Simulation summary

According to r2SCAN+rVV10, CH2F2 adsorbed on bare NiSi(010), in the setting Pnma, whose b is the shortest axis (coverage 0.89 per nm², intact) (remark: the thin slab distorts; the surface is metastable, as it has a lower form; at best metastable, as a reacted form is lower in r2SCAN+rVV10) has a deformation energy of the surface of 0.01 eV, an E_def(adsorbate) of 0.01 eV, an interaction energy between the distorted adsorbate and distorted surface of -0.34 eV, a nonlocal dispersion contribution to the adsorption energy of -0.17 eV, a change in zero-point energy upon adsorption of 0.02 eV and a top harmonic vibrational wavenumber of the adsorbate of 3112 cm^-1.
At the r2SCAN+rVV10 level, AlH3(NMe3) adsorbed on Ir(111), with a quarter layer of O in fcc hollows (2×2) (molecular adsorbate, areal density 0.98 nm⁻²) (remark: at best metastable, as a reacted form is lower in r2SCAN+rVV10) shows a deformation energy of the surface of 0.01 eV, an E_def(adsorbate) of 0.09 eV, an interaction energy between the distorted adsorbate and distorted surface of -0.69 eV and a nonlocal dispersion contribution to the adsorption energy of -0.44 eV.
At the r2SCAN+rVV10 level, Ga(NMe2)3 adsorbed on α-cristobalite SiO2(101) with 4.9 single silanols per nm² (molecular adsorbate, areal density 0.61 nm⁻²) (remark: at best metastable, as a reacted form is lower in r2SCAN+rVV10) shows a deformation energy of the surface of 0.57 eV, an E_def(adsorbate) of 0.83 eV, an interaction energy between the distorted adsorbate and distorted surface of -2.81 eV and a nonlocal dispersion contribution to the adsorption energy of -0.48 eV.
According to r2SCAN+rVV10, SiH2(NEt2)2 adsorbed on Si(100)-(2×1), with one Cl on each dimer atom (coverage 0.42 per nm², intact) has a deformation energy of the surface of 0.00 eV, an E_def(adsorbate) of 0.01 eV, an interaction energy between the distorted adsorbate and distorted surface of -0.52 eV and a nonlocal dispersion contribution to the adsorption energy of -0.39 eV.
According to r2SCAN+rVV10, HF on aminated monoclinic-phase HfO2(001), 3.8 μ₂-NH2 and 3.8 μ₂-OH per nm² (molecular adsorbate, areal density 0.95 nm⁻²) (remark: the surface is metastable, as it has a lower form; at best metastable, as a reacted form is lower in r2SCAN+rVV10) has a deformation energy of the surface of 0.09 eV, an E_def(adsorbate) of 0.06 eV, an interaction energy between the distorted adsorbate and distorted surface of -0.64 eV, a nonlocal dispersion contribution to the adsorption energy of -0.09 eV, a change in zero-point energy upon adsorption of 0.08 eV and a top harmonic vibrational wavenumber of the adsorbate of 3087 cm^-1.
According to r2SCAN+rVV10, SiH2Cl2 on H-precovered Ru(0001) at one monolayer, H in fcc hollows (molecular adsorbate, areal density 0.99 nm⁻²) has a deformation energy of the surface of 0.00 eV, an E_def(adsorbate) of 0.00 eV, an interaction energy between the distorted adsorbate and distorted surface of -0.38 eV, a nonlocal dispersion contribution to the adsorption energy of -0.29 eV, a change in zero-point energy upon adsorption of 0.01 eV and a top harmonic vibrational wavenumber of the adsorbate of 2274 cm^-1.
At the r2SCAN+rVV10 level, Ru(acac)3 adsorbed on 4H-SiC(0001), with one OH on each top Si atom (molecular adsorbate, areal density 0.56 nm⁻²) (remark: an idealized termination) shows a deformation energy of the surface of 0.06 eV, an E_def(adsorbate) of 0.07 eV, an interaction energy between the distorted adsorbate and distorted surface of -0.84 eV and a nonlocal dispersion contribution to the adsorption energy of -0.60 eV.
At the r2SCAN+rVV10 level, H2O2/a-InGaZnO4 with 6.9 surface OH groups per nm² (molecular adsorbate, areal density 0.86 nm⁻²) (remark: one small patch, and a learned potential made the glass; the surface is metastable, as it has a lower form) shows a deformation energy of the surface of 0.28 eV, an E_def(adsorbate) of 0.11 eV, an interaction energy between the distorted adsorbate and distorted surface of -1.73 eV, a nonlocal dispersion contribution to the adsorption energy of -0.28 eV, a change in zero-point energy upon adsorption of 0.06 eV and a top harmonic vibrational wavenumber of the adsorbate of 3127 cm^-1.
According to r2SCAN+rVV10, HF at the β-Si3N4(0001) surface, 6.0 Si–H bonds and 6.0 NH per nm² (molecular adsorbate, areal density 0.67 nm⁻²) has a deformation energy of the surface of 0.09 eV, an E_def(adsorbate) of 0.12 eV, an interaction energy between the distorted adsorbate and distorted surface of -0.73 eV, a nonlocal dispersion contribution to the adsorption energy of -0.11 eV, a change in zero-point energy upon adsorption of 0.08 eV and a top harmonic vibrational wavenumber of the adsorbate of 2708 cm^-1.
At the r2SCAN+rVV10 level, atomic N adsorbed on Mo(110), with half a layer of O in threefold hollows (2×1) (coverage 0.89 per nm²) shows a deformation energy of the surface of 0.98 eV, an interaction energy between the distorted adsorbate and distorted surface of -6.96 eV, a nonlocal dispersion contribution to the adsorption energy of -0.13 eV, a change in zero-point energy upon adsorption of 0.09 eV and a top harmonic vibrational wavenumber of the adsorbate of 649 cm^-1.
At the r2SCAN+rVV10 level, CHF3 adsorbed on the bare (0001) facet of Co (molecular adsorbate, areal density 1.19 nm⁻²) shows a deformation energy of the surface of 0.00 eV, an E_def(adsorbate) of 0.00 eV, an interaction energy between the distorted adsorbate and distorted surface of -0.24 eV, a nonlocal dispersion contribution to the adsorption energy of -0.17 eV, a change in zero-point energy upon adsorption of 0.01 eV and a top harmonic vibrational wavenumber of the adsorbate of 3074 cm^-1.
According to r2SCAN+rVV10, SiPh(OMe)3 adsorbed on hydroxylated α-Al2O3(0001), with 15.3 bridging OH per nm² (coverage 0.73 per nm², intact) has a deformation energy of the surface of 0.08 eV, an E_def(adsorbate) of 0.07 eV, an interaction energy between the distorted adsorbate and distorted surface of -1.28 eV and a nonlocal dispersion contribution to the adsorption energy of -0.65 eV.